r²SCAN+D3(BJ) gives a sheet of AlSCl (P3m1) (3 layers) a cleavage energy of 0.37 J/m2.
r²SCAN+D3(BJ) predicts that a two-dimensional (2D) nanosheet of SnTeS<sub>4</sub> (#31) (thickness of 2 layers) has a cleavage energy of 0.30 J/m2.
rVV10 gives a two-dimensional (2D) nanosheet of ReWTaS<sub>6</sub> (#8) (thickness of 2 layers) a cleavage energy of 0.48 J/m2.
PET-OMat-S+D3(BJ) (machine-learned potential) gives a two-dimensional (2D) nanosheet of Sn<sub>2</sub>ZrS<sub>5</sub>Se (#8) (number of layers: 1) a cleavage energy of 0.33 J/m2.
rVV10 gives a two-dimensional (2D) nanosheet of Y<sub>2</sub>CBr<sub>2</sub> (#166) (number of layers: 1) a cleavage energy of 0.31 J/m2.
rVV10 predicts that a two-dimensional (2D) nanosheet of AgBrCl (#8) (thickness of 3 layers) has a cleavage energy of 0.37 J/m2.
r²SCAN+rVV10 predicts that a two-dimensional (2D) nanosheet of stannous oxide (#29) (number of layers: 1) has a cleavage energy of 0.36 J/m2.
rVV10 gives a two-dimensional (2D) nanosheet of Bi<sub>2</sub>Cu<sub>2</sub>O<sub>2</sub>SSe (#99) (thickness of 2 layers) a cleavage energy of 2.00 J/m2.
HSE06+D3 predicts that a two-dimensional (2D) nanosheet of diphosphorus trisulfide (#31) (thickness of 4 layers) has a cleavage energy of 0.15 J/m2.
r²SCAN+D3(BJ) predicts that a two-dimensional (2D) nanosheet of GeBiTe<sub>3</sub> (#162) (thickness of 3 layers) has a cleavage energy of 0.29 J/m2.
DFT-LDA gives a two-dimensional (2D) nanosheet of BiYO<sub>2</sub>I<sub>2</sub> (#99) (thickness of 2 layers) a cleavage energy of 0.17 J/m2.
rVV10 gives a two-dimensional (2D) nanosheet of CoSeS (#156) (number of layers: 1) a cleavage energy of 0.68 J/m2.